{"compound": "indium gallium oxide (amorphous, 3 In per 1 Ga)", "system": "O atom (of those within 4 Å) whose 1s level changes most at an O vacancy (charge 0)", "method": "r2SCAN with a full core hole", "remark": "such values missed their lab check; a learned potential made the glass; some sites may ionize in a larger cell; some sites aren't minima in HSE06; some sites include a lasting rearrangement of the glass", "mean O K-edge XAS centroid shift over 28 sites, relative to the same atom in the defect-free structure [eV]": -0.05, "O K-edge absorption centroid shift relative to the same atom without the defect, minimum over 28 sites [eV]": -0.46, "maximum signed shift among 28 sites of the O K-edge NEXAFS centroid from that of the same atom in the defect-free cell [eV]": 0.34, "standard deviation (1σ) of the O K-edge absorption centroid shift over 28 sites [eV]": 0.16, "change in centroid energy of an atom's O K-edge absorption on introducing the defect, averaged over the 10 sites with a first coordination shell of 2 In and 1 Ga [eV]": -0.05, "change in centroid energy of an atom's O K-edge absorption on introducing the defect, averaged over the 3 sites with a first coordination shell of 2 In and 2 Ga [eV]": -0.08}